Computed values

Cu$_3$HfTe$_3$I (R3m) by r2SCAN+rVV10 => formation enthalpy -0.4 eV/atom
β-lutetium pyrosilicate by r2SCAN => formation enthalpy -3.5 eV/atom
ZrSn2O6 (Pbcn) by r2SCAN => formation enthalpy -2.5 eV/atom
TaWN$_2$ (P-6m2) by r2SCAN => formation enthalpy -0.7 eV/atom
CaIn$_2$Te$_3$ (P-3m1) by r2SCAN+rVV10 => formation enthalpy -0.9 eV/atom
Sr$_3$Pd$_2$Cu$_4$As$_6$ (I-4m2) by r2SCAN => formation enthalpy -0.7 eV/atom
Ga$_6$O$_3$N$_4$ (Imm2) by r2SCAN => formation enthalpy -1.1 eV/atom
Li$_3$LaTi$_2$Ta$_2$O$_{12}$ (Pn-3) by HSE06 => formation enthalpy -3.0 eV/atom